Q: What does ωB97M-V/SMD//B3LYP-D4 give for the second transition state (TS2) for breaking the Si-N bond of the Si3N4 model cluster Si(NH$_{2}$)$_{2}$(OH)-NHSiH$_{3}$ with HF in water (2 further explicit waters, etchant at 1 mol/L, associative path; at this point: H transfer)?
A: The bond order (Wiberg) of the Si–N linkage to the departing fragment is 0.74, the IAO partial charge of the central Si is 1.77 e and the IAO atomic charge on the departing N atom is -1.19 e.

Task: estimate the DD-PBE0 on HSE06 geometries result for Be on Al's site next to Ti on Al's site in wurtzite AlN (space group P63mc) (charge +1, spin 1/2, about Cs symmetry, nucleus: Al with 4 N at 1.87 to 1.89 Å, 1.89 Å from the atom with the most spin) (remark: the isotropic part lacks core polarization).
Answer: ²⁷Al Fermi contact coupling A$_{iso}$ -27.5 MHz and ²⁷Al anisotropic hyperfine constant b (A∥ = a + 2b) 1.13 MHz

Q: What does HSE06 give for Mg on Ga's site with added H near the interface of Si3N4 on the polar faces of GaN (3.2 Å from the Si$_{3}$N$_{4}$/Ga-face GaN(0001) interface (interface 1), on the GaN side) (remark: one site in one model; shallow levels aren't counted; its depth differs with its charge)?
A: The defect charge q stable over the whole GaN bandgap is 0.00 e.

Q: What does transition-state theory on HSE06-D3(BJ)//r2SCAN+rVV10 with a CCSD(T) cluster correction give for the etch step (*O)SiCl3 + HCl(g) + H2O(g) → *OH + H2O(g) + SiCl4(g) (HCl breaking the last Si-O back bond, with H2O as the proton's relay; once the site has reacted with 1 HCl) on α-quartz SiO$_{2}$(0001) with a silanol number of 9.7 OH/nm² (all geminal) (lateral cell size: 1.44 nm²) (remark: r2SCAN+rVV10 missed its lab check on barriers; a higher saddle may lie on the way; a proton is already shared or passed in the adsorbed state)?
A: The log10 of the forward rate constant (s⁻¹) at 25 °C, starting from the adsorbed reactant is -8.0, the log10 of the forward rate constant (s⁻¹) at 250 °C, starting from the adsorbed reactant is 1.5 and the log10 of the forward rate constant (s⁻¹) at 600 °C, starting from the adsorbed reactant is 6.6.

Task: estimate the HSE06 result for the Al$_{\mathrm{Ti}}$–H$_{\mathrm{i}}$ center in anatase (titania) (charge +1, spin 1/2, about Cs symmetry, nucleus: Ti with 6 O at 1.87 to 2.35 Å, 2.35 Å from the atom with the most spin) (remark: a lower, rearranged state exists).
Answer: d-projected spin magnetization within the atom's PAW sphere -0.007 electrons

Q: What does r²SCAN give for an additional F atom in a-Cu$_{50}$Ta$_{50}$ (in one cell, at the highest saddle of the easiest endless path, with nearby atoms Cu 2.05, Ta 2.06, Cu 2.38 Å away) (remark: a learned potential made the glass)?
A: The F imaginary frequency, lowest of 3 modes, frozen-host approximation is 119 cm⁻¹, the partial-Hessian vibrational frequency (only the F atom displaced, middle of three modes) is 196 cm⁻¹ and the vibrational frequency ν$_{max}$ of F (highest of 3 modes, fixed host) is 398 cm⁻¹.

Q: What does LDA on r2SCAN+rVV10 geometries give for an MFM capacitor at 0 V (ferroelectric: Pca21 Hf$_{0.5}$Zr$_{0.5}$O$_{2}$ (111), both electrodes: Rh (111)) (6 cation planes thick, ordered alloy, fcc Rh strained to fit the film, abrupt single-domain model, polarization counted from cubic fluorite, with 1/2 N added for each outermost cation at its top interface, polarized toward the top interface) (remark: the same calculation in HSE06 missed its lab check)?
A: The electron injection barrier at the electrode from which the polarization points away is 1.80 eV, the Φ$_{n}$ (P pointing toward the interface) is 2.01 eV, the hole barrier height for polarization directed away from the interface is 2.19 eV and the depth of the valence-band maximum below the electrode Fermi level (P toward the interface) is 1.97 eV.

Task: estimate the HSE06 result for a Si dangling bond (backed by three C) with N in place of the Si near the interface of SiO2 on the polar faces of 4H-SiC (model 3) (0.7 Å into the 4H-SiC from interface 1, the Si face, (0001), of 4H-SiC against SiO2) (remark: one site in one model).
Answer: total spin magnetization in charge state -1 1 Bohr magnetons, minimum bond length at the N atom (N–C bond), charge state -1 1.491 Å, IAO charge of the N atom, charge state -1 -0.34 e and maximum Hirshfeld spin moment on a single atom (N), charge state -1 0.52 Bohr magnetons

Task: estimate the r²SCAN result for the Sc$_{\mathrm{Zr}}$–Ta$_{\mathrm{Zr}}$ center in m-zirconium oxide (lowest-energy configuration for each charge state) (remark: not checked against measurements).
Answer: relaxation volume in charge state -1 with the Fermi level at the valence band maximum -2.2 Å³ and relaxation volume ΔV$_{rel}$ of the -1 charge state, Fermi energy at the conduction band edge -2.3 Å³

Task: estimate the rev-vdW-DF2 result for a parallel bilayer of GaSe-type AlS on GaS in AbbA CaaC stacking (bottom-up stacking notation, uppercase anions, strained into a commensurate 1×1 cell) (remark: not checked against measurements).
Answer: VBM relative to the vacuum level above -6.160 eV and energy of the conduction band bottom with the top-side vacuum level set to zero -4.328 eV

Task: estimate the r2SCAN-D4//ωB97X-D3(BJ) result for the gas-phase dissociative ionization e⁻ + CoCp(CO)(CNMe) → Co(CO)(CNMe)⁺ + Cp + 2 e⁻ (CNMe: methyl isocyanide) (remark: not checked against measurements).
Answer: thermochemical threshold at 0 K 9.77 eV

Task: estimate the DD-RSH-CAM result for interstitial Mo in InAl3As4 (space group P-43m) (an ordered alloy) (remark: a lower state may be missing; less sure for a partly filled d or f shell; a charge may not be stable; this method missed its lab check).
Answer: (2+/3+) CTL above the VBM 0.10 eV and (2+/3+) CTL below the CBM 2.16 eV